Calculated properties

We ran r2SCAN on HSE06 geometries on the Ti interstitial in elemental silicon (Si) (charge +2, spin 1, about C3v symmetry, nucleus: Si with 4 Si at 2.35 to 2.36 Å, 5.95 Å from the atom with the most spin, mean of 3 alike) (remark: the isotropic part lacks core polarization) and found that its ²⁹Si a_iso is -4.42 MHz and its anisotropic part b of the silicon-29 hyperfine interaction (where A∥ = a + 2b) is -0.30 MHz. When Al incorporated on the Si sublattice adjacent to C incorporated on the Si sublattice in β-trisilicon tetranitride (charge 0, spin 1/2, about C1 symmetry, nucleus: Si with 4 N at 1.72 to 1.74 Å, 1.72 Å from the atom with the most spin, the lower in isotropic coupling's size of 2 such) is calculated with DD-PBE0 on HSE06 geometries (remark: the isotropic part lacks core polarization), the ²⁹Si a_iso is 29.7 MHz and the anisotropic part b of the silicon-29 hyperfine interaction (where A∥ = a + 2b) is -0.77 MHz.